Calculated properties

H diffusion in fcc Rh along the Σ3 (111) symmetric tilt grain boundary with tilt axis [1-10] by PBEsol (remark: the same calculation in r2SCAN missed its lab check) => H interstitial migration barrier along [1-10] 0.46 eV, H interstitial migration barrier along [11-2] 0.46 eV
migration of H atoms through the bulk ruthenium lattice by PBEsol (remark: the same calculation in r2SCAN missed its lab check) => migration barrier of the interstitial H 0.58 eV
interfacial diffusion of H along the Ti-terminated Rh(111)–TiN(111) coincidence boundary, 16:13 heterointerface supercell, azimuthal angle 13.9°, misfit strain of -0.4% and -0.4% accommodated in TiN by PBEsol (remark: the same calculation in r2SCAN missed its lab check; an idealized interface) => H interstitial migration barrier along [-101] 0.60 eV, H interstitial migration barrier along [1-21] 0.60 eV